An In atom (bonded to 6 O; 3.85 Å from the defect) (the lower in coupling of 2 such) at an O vacancy (charge +2; the missing O was bonded to 2 In and 1 Zn; nearest metals Zn at 1.7 Å, In at 2.5 Å, In at 2.6 Å, In at 3.4 Å and In at 3.5 Å) in non-crystalline In–Ga–Zn oxide with [In]:[Ga]:[Zn] = 10:1:1 was studied in r2SCAN (remark: such values missed their lab check, which had only other elements; a learned potential made the glass; the sign means little, as η is near 1), where its quadrupole coupling C_Q of ¹¹⁵In equals 130 MHz and its field-gradient asymmetry η equals 0.96. The band of the Hf-O stretch of O bonded to Hf and Si (mixed with the Si-O stretch of O bonded to Hf and Si; one mode per cell) at the reacting site after the step Hf-O-H* + SiH3(NiPr2) → Hf-O-SiH3* + HNiPr2 (earlier: HfCl4 binds at O-H and loses Cl as HCl, then H2O replaces the grafted group's Cl with OH, releasing HCl (three times)) on hydroxylated α-cristobalite SiO2(101) (single silanols, 4.9 OH/nm²) (1.6 nm² surface cell) was studied in r2SCAN+rVV10 (remark: the product may have lower forms; less sure, as it couples to atoms that were held), where its share of the named motion in the band equals 54 %. An O atom (bonded to 2 Ga and 1 Zn; 3.97 Å from the defect) at an O vacancy (charge +2; the missing O was bonded to 2 Ga and 2 Zn; nearest metals Ga at 2.2 Å, Ga at 2.4 Å, Zn at 2.5 Å, Zn at 2.8 Å and Ga at 3.4 Å) in a-GaZnO (Ga:Zn = 5:1) was studied in r2SCAN (remark: not checked against measurements; a learned potential made the glass; without the cell's charged background, about 0.2 eV higher per unit of positive charge; with the core hole its sign may differ), where its initial-state O 1s binding-energy shift (relative to its element's mean in the defect-free film) equals 0.42 eV and its initial-state O 1s binding-energy shift (relative to the same atom without the defect) equals 0.15 eV. Within r2SCAN+rVV10//rev-vdW-DF2, Al/Cu-terminated η2-CuAl(001) (axes b < c < a) with adsorbed cyclo[CH2CH2CHCHCHCHCHCH] (remark: the same calculation in rev-vdW-DF2 missed its lab check) is found to have an adsorption energy (negative if bound) of -2.80 eV and a formation energy (against CH4(g) and H2(g)) of 8.45 eV.